DFT results

formula  space group  theory  remark  alloy formation enthalpy from the Cmc21 parent compounds Ti₂N₂O and Ti₂N₂S [meV atom⁻¹]
Ti₄N₄SO  #8  r2SCAN+D3(BJ)  doubtful: it includes the strain energy of another functional's geometry  -1.910